compound, system, functional, remark, energy change on dissociation at 0 K [eV]
reaction C6F14⁺(g) → CF3CF2CF2CF2CF2CF2⁺(g) + F(g), parent molecule: perfluorohexane, ωB97M-V//ωB97X-D3(BJ), not checked against measurements, 2.44
the gas-phase dissociation SnMe2(iPr)⁻ → SnMe2⁻ + iPr, -, ωB97M-V//ωB97X-D3(BJ), not checked against measurements, 2.26
gas-phase dissociation PhOMe⁺ → OPh⁺ + CH3, parent molecule: anisole, ωB97M-V//ωB97X-D3(BJ), not checked against measurements, 3.23
gas-phase dissociation WOF4(NHMe2)⁺ (in loosely held pieces) → WF4(NHMe2) + O⁺, -, ωB97M-V//ωB97X-D3(BJ), not checked against measurements, 11.68
gas-phase dissociation Mo(O)Me⁻ → MoMe + O⁻, -, ωB97M-V//ωB97X-D3(BJ), not checked against measurements; a ground state's spin is unsure, 5.59
gas-phase dissociation GaMe(OH)⁻ → GaMe + OH⁻, -, ωB97M-V//ωB97X-D3(BJ), not checked against measurements, 2.49
reaction CoBr2⁺(g) → CoBr(g) + Br⁺(g), -, ωB97M-V//ωB97X-D3(BJ), not checked against measurements; a ground state's spin is unsure, 4.70
the gas-phase dissociation AlCl(OiPr)⁺ (rearranged) → AlCl + OiPr⁺ (rearranged), -, ωB97M-V//ωB97X-D3(BJ), "not checked against measurements; unsure, as CCSD(T) disagrees", 1.29